Crystal & System & Functional & Remark & Binding energy of H relative to interstitial H at 5.8 Å into the amorphous InGaZn$_{4}$O$_{7}$, positive for bound, E$_{F}$ at the a-InGaZn$_{4}$O$_{7}$ VBM [eV] \\
\hline
N substituting for O, with H added, near the a-HfO$_{2}$/a-InGaZn$_{4}$O$_{7}$ interface & 6.7 angstroms inside the InGaZn$_{4}$O$_{7}$ (amorphous) from interface 1 & DFT (r2SCAN) & one site in one model; includes a wider rearrangement of the stack; an unsure charge correction; its depth differs with its charge; the passivant doesn't stay bonded at the defect; not checked against measurements & 0.81 \\